First-principles data

| Crystal | Space group | System | Functional | Remark | E_m along [001] [eV] | Upper bound on the migration barrier within the (010) plane [eV] | Upper limit on the migration energy for diffusion in all three dimensions [eV] | Maximum saddle-point energy of the dopant-moving jumps, with the lowest dopant–vacancy pair as zero [eV] |
|---|---|---|---|---|---|---|---|---|
| ZrSi2 | Cmcm, orthorhombic | zinc diffusion via vacancies, on Si's site, paired with a vacancy of Si, axes c < a < b | PBEsol on r2SCAN geometries | not checked against measurements; activation energies built on it missed their lab check | 1.32 | 1.38 | 1.81 | 1.32 |